Task: estimate the r2SCAN result for hexagonal Si2B2O7 (P6mm, No. 183).
Answer: net magnetization 0.00 μB per atom

Q: What does LDA give for hexagonal CuLaP (P-6m2, No. 187)?
A: The net magnetization is 0.00 μB per atom.

Q: What does r2SCAN give for monoclinic GaNaH3 (P21/c, No. 14)?
A: The net magnetization is 0.00 μB per atom.

Task: estimate the r²SCAN+rVV10 result for monoclinic Tl2Cd3Sb3 (C2/m, No. 12).
Answer: net magnetization 0.00 μB per atom

Q: What does r²SCAN+rVV10 give for orthorhombic Ga2BaSe4 (Cccm, No. 66)?
A: The net magnetization is 0.00 μB per atom.

Q: What does r2SCAN give for monoclinic PtCs4CN2 (Cm, No. 8)?
A: The net magnetization is 0.00 μB per atom.

Q: What does r2SCAN give for triclinic MoNaSi2O6 (P-1, No. 2)?
A: The net magnetization is 0.20 μB per atom.

Q: What does PBE give for triclinic AlBi2S2Cl5 (P-1, No. 2)?
A: The net magnetization is 0.00 μB per atom.

Task: estimate the PBE result for orthorhombic Dy2SmO4I (Cmcm, No. 63) (remark: 4f moments left out).
Answer: net magnetization 0.00 μB per atom

Task: estimate the r²SCAN+U+rVV10 result for Bi2MnGaO6 (Cm) (remark: the magnetic order is undecided).
Answer: net magnetization 0.40 μB per atom

Q: What does r2SCAN give for U4HfN5 (I4/mmm)?
A: The net magnetization is 0.00 μB per atom.

Task: estimate the r²SCAN+rVV10 result for rhombohedral La2PoTe (R-3m, No. 166).
Answer: net magnetization 0.00 μB per atom

Q: What does r2SCAN give for triclinic PbAsF7 (P-1, No. 2)?
A: The net magnetization is 0.00 μB per atom.

Task: estimate the r2SCAN result for triclinic V2Fe2O7 (P-1, No. 2).
Answer: net magnetization 0.73 μB per atom

Task: estimate the r2SCAN result for cubic GeV4S8 (remark: the magnetic order is undecided).
Answer: net magnetization 0.00 μB per atom

Q: What does PBE give for orthorhombic titanium disulphide (TiS2) (Pbcn, No. 60)?
A: The net magnetization is 0.00 μB per atom.

Task: estimate the r2SCAN result for tetragonal Be2NiSi (I4/mmm, No. 139).
Answer: net magnetization 0.00 μB per atom

Task: estimate the r2SCAN result for K2PtC2 (P-3m1).
Answer: net magnetization 0.00 μB per atom

Q: What does r2SCAN give for cubic KCs2P (F-43m, No. 216)?
A: The net magnetization is 0.00 μB per atom.

Q: What does r2SCAN give for NiAlGe (I4/mmm)?
A: The net magnetization is 0.00 μB per atom.

Task: estimate the r²SCAN+rVV10 result for CdSnSb2 (Pmc21).
Answer: net magnetization 0.00 μB per atom

Task: estimate the r2SCAN result for K4Au3F13 (C2/m).
Answer: net magnetization 0.00 μB per atom

Task: estimate the r2SCAN result for tetragonal InAu2Li2 (P41212, No. 92).
Answer: net magnetization 0.00 μB per atom

Q: What does HSE06 give for monoclinic TaSrBO5 (C2/c, No. 15)?
A: The net magnetization is 0.00 μB per atom.